First-principles data

Task: estimate the HSEsol result for Bi2VAlO6 in P4/mmm.
Answer: net spin moment 0.19 μB/atom

Task: estimate the HSE06 result for Zr2FeIr2CoGa2 in P-4m2.
Answer: net spin moment 0.13 μB/atom

Task: estimate the rVV10+U result for GdPd2In3 intermetallic in P6/mmm, hexagonal.
Answer: net spin moment 1.22 μB/atom

Task: estimate the MS2 result for Mg2Mn2S3Se in Cm, monoclinic (uniaxial [001] strain of +2%).
Answer: net spin moment 0.00 μB/atom

Q: What does v2-sregTM give for NbRuO4 (niobium ruthenium oxide) in Cmmm, orthorhombic (constrained to the NbGeO4 lattice)?
A: The net spin moment is 0.17 μB/atom.

Q: What does r2SCAN give for RuCo4Cu3 intermetallic in Pmmm, orthorhombic?
A: The net spin moment is 1.15 μB/atom.

Task: estimate the PBEsol result for TiPt2CoGe2 (titanium platinum cobalt germanide) in P-6m2, hexagonal (pressurized to 6 GPa).
Answer: net spin moment 0.12 μB/atom

Q: What does PBEsol+SOC give for Sr2RhCoN (strontium rhodium cobalt nitride) in P4/mmm, tetragonal?
A: The net spin moment is 0.30 μB/atom.

Task: estimate the PBEsol+SOC result for L12 Ni3Fe ((111) biaxial strain, ε = +1.5%).
Answer: net spin moment 1.18 μB/atom
In experiments on unstrained Fe0.25Ni0.75 (Pm-3m), the saturation moment per atom is 1.22 μB (single crystal, 300 K, atomically ordered, volume magnetization).

Task: estimate the HSEsol result for LiCrS2 in C2/m (at 6 GPa).
Answer: net spin moment 0.00 μB/atom

Task: estimate the LDA result for ludlockite PbFe4As10O22 (remark: not the ground state).
Answer: net spin moment 0.43 μB/atom

Task: estimate the r2SCAN result for Mn5B2Sn in I4/mcm, tetragonal.
Answer: net spin moment 1.39 μB/atom

Task: estimate the AM05 result for BiTl2FeO6 (bismuth thallium iron oxide) in P1, triclinic (++− spin pattern).
Answer: net spin moment 0.17 μB/atom

Q: What does AM05 give for Ba2LaCoO6 (barium lanthanum cobalt oxide) in Fm-3m, cubic?
A: The net spin moment is 0.20 μB/atom.

Task: estimate the PBEsol result for Ce2HfN2S2 in I4/mmm, tetragonal.
Answer: net spin moment 0.27 μB/atom

Task: estimate the HSE06 result for CoNiGa2 intermetallic in P4/mmm, tetragonal (P4/mmm atomic arrangement with 11% mixed pairs).
Answer: net spin moment 0.27 μB/atom

Q: What does BEEF-vdW give for Fe2InO (iron indium oxide) in I41/amd, tetragonal (remark: not the ground state)?
A: The net spin moment is 0.00 μB/atom.

Q: What does WC give for L12 Fe3Ga (uniaxial [111] strain of -1.5%)?
A: The net spin moment is 1.66 μB/atom.

Q: What does PBEsol give for CaCo5 intermetallic in P6/mmm, hexagonal (sheared by +3.6% between the [11-20] and [1-100] axes)?
A: The net spin moment is 1.29 μB/atom.

Task: estimate the TASK result for CsReCl6 (cesium rhenium chloride) in R-3m, rhombohedral (pressurized to 3 GPa).
Answer: net spin moment 0.25 μB/atom

Q: What does PBEsol give for Na2MnF4 (sodium manganese fluoride) in Fmmm, orthorhombic?
A: The net spin moment is 0.00 μB/atom.

Q: What does WC give for HfFe5 intermetallic in F-43m, cubic ((001) biaxial strain, ε = -2%)?
A: The net spin moment is 1.58 μB/atom.

Task: estimate the BEEF-vdW result for Hf2VTe6 (hafnium vanadium telluride) in C2/m, monoclinic.
Answer: net spin moment 0.19 μB/atom

Task: estimate the r2SCAN result for Li3CrO8 (lithium chromium oxide) in I-42m, tetragonal.
Answer: net spin moment 0.08 μB/atom

Q: What does PBEsol give for Sr3Sc2Cr2As2O5 in I4/mmm, tetragonal (constrained to the Ba3Sc2Cr2As2O5 lattice)?
A: The net spin moment is 0.00 μB/atom.

Task: estimate the WC result for Cd2MnPN4 in Amm2, orthorhombic (constrained to the Zn2MnPN4 lattice).
Answer: net spin moment 0.00 μB/atom

Q: What does PBEsol give for Mo5Fe3Ni2 intermetallic in Cm, monoclinic (pressurized to 10 GPa)?
A: The net spin moment is 0.08 μB/atom.

Task: estimate the LDA (VWN) result for CrGa2 intermetallic in P6/mmm, hexagonal.
Answer: net spin moment 0.87 μB/atom

Q: What does rSCAN give for MnCo2In intermetallic in Fm-3m, cubic?
A: The net spin moment is 1.43 μB/atom.

Task: estimate the PBEsol+SOC result for MnCuZn6 in P4/mmm (+3% biaxial strain in the (001) plane).
Answer: net spin moment 0.37 μB/atom

Q: What does PBEsol give for Ru2Co5Ni in I4/mmm?
A: The net spin moment is 0.74 μB/atom.

Q: What does EV93 give for InMn2Rh3 intermetallic in P4/mmm, tetragonal (uniaxial [001] strain of +0.8%)?
A: The net spin moment is 1.39 μB/atom.